DFT results

Within DFT (PBEsol), Ti substituting for Al at the Σ5 (310)[001] symmetric tilt grain boundary in θ-CuAl2 (solute concentration per unit boundary area: 1.1 nm⁻²) (remark: not checked against measurements; may include another fault beside the boundary) is found to have a lowest segregation energy relative to the same kind of site in bulk CuAl2 (negative if bound) of -0.44 eV.